Crystal	Functional	Shortest Ca-Cl distance (centre to ligand) [Å]	Longest Ca-Cl distance (centre to ligand) [Å]	Intrinsic atomic orbital charge on the central Ca [e]	Bader charge on the central Ca [e]	Distance between the two central atoms [Å]
gaseous [CaCl2]2	PBE0-D3(BJ)	2.449	2.765	1.73	1.60	3.282